{"formula": "W on Ga's site near the interface of amorphous HfO2 on amorphous InGa3Zn2O8", "case": "1.5 Å into the amorphous InGa3Zn2O8 from interface 1", "xc": "HISS", "remark": "one site in one model; one charge is only metastable; the glass itself may hold the carrier; includes a wider rearrangement of the stack; the same calculation in HSE06 missed its lab check", "+2/0 CTL referenced to the VBM of amorphous InGa3Zn2O8 [eV]": 4.60}
{"formula": "V_O near the a-Al2O3/a-InGa3Zn2O8 interface", "case": "d = 1.2 Å from interface 2 into a-Al2O3, local coordination 3 × Al", "xc": "hybrid DFT (HSE06)", "remark": "one site in one model; one charge is only metastable; a nearby site is lower; a lower state of another sort isn't counted; not converged with the cell's size; a lower structure may be missing; this method missed its lab check", "+2/0 CTL referenced to the VBM of amorphous InGa3Zn2O8 [eV]": 4.20, "energy from the +2/0 transition level up to the amorphous InGa3Zn2O8 CBM [eV]": -1.34, "+2/0 CTL referenced to the VBM of amorphous Al2O3 [eV]": 3.85, "energy from the +2/0 transition level up to the amorphous Al2O3 CBM [eV]": 1.59}